{"formula": "GaMe3 adsorbed on bare bixbyite Y2O3(111)", "case": "coverage 0.52 per nm², intact", "xc": "r2SCAN+rVV10", "minimum C-Y distance between adsorbate C and surface Y [Å]": 2.77, "minimum Ga-O distance between adsorbate Ga and surface O [Å]": 1.94, "maximum change in Ga–C bond length upon adsorption [Å]": 0.086, "maximum change in C–H bond length upon adsorption [Å]": 0.012}